Simulation summary

Calculations on the (112̄3) face of rhombohedral Zr₃O in R3̄c, no. 167 with RPBE yield a DFT-RPBE adsorption energy E_ads of H of -1.17 eV.
Calculations on monoclinic MgCd₂Te₃ in Cc, no. 9 with DFT (r2SCAN) yield a ρ_calc of 5.03 g/cm³, an energy relative to the most stable decomposition products of 2 meV per atom and an E_coh per atom of 2.51 eV atom⁻¹.
Calculations on rhombohedral Ba₃Au₂ in R3̄, no. 148 with r2SCAN+rVV10 yield a V/N of 36.9 A^3/atom.
Calculations on the (121) face of orthorhombic Nd₃Ag₄Sn₄ in Immm, no. 71 with DFT (r2SCAN) yield an electron work function of 4.01 eV.
With DFT (r2SCAN), we obtain for DyMn2O6 in P-31m (remark: 4f moments left out) a net magnetization of 0.56 Bohr magnetons per atom.
Calculations on orthorhombic barium indate with DFT (r2SCAN) yield a modulus of elasticity in shear of 42 GPa and a modulus of elasticity of 111 GPa.
Calculations on AgMg2GaTe4 in Pmn21 with DFT (r2SCAN) yield a ρ_calc of 4.73 g/cm³, an energy relative to the most stable decomposition products of 15 meV per atom and an E_coh per atom of 2.96 eV atom⁻¹.
Calculations on trigonal Zn₅Te₄Se in P3m1, no. 156 with r2SCAN+rVV10 (remark: another defect is cheaper) yield a formation energy of the most stable exchange antisite pair of 4.23 eV.